Task: estimate the r2SCAN meta-GGA result for BaSrPdAl (P3m1).
Answer: largest atomic magnetic moment 0.07 Bohr magnetons, saturation magnetic polarisation J_s 0.04 T and magnitude of the spin polarisation of the Fermi-level density of states 24 %

Q: What does r2SCAN meta-GGA give for ScNi3 (Pm-3m)?
A: The largest atomic magnetic moment is 0.30 Bohr magnetons, the saturation magnetic polarisation J_s is 0.15 T, the magnitude of the spin polarisation of the Fermi-level density of states is 78 % and the energy advantage of parallel spin alignment over the best alternative arrangement is 19 meV per magnetic atom.